CoNiGe2 in P21/m
functional: DFT-r2SCAN
⟨d⟩ from the Ge site to its 12 NNs: 2.687 angstrom

Ge3 Ta2 in #12
functional: DFT-r2SCAN
⟨d⟩ from the Ge site to its 12 NNs: 2.882 angstrom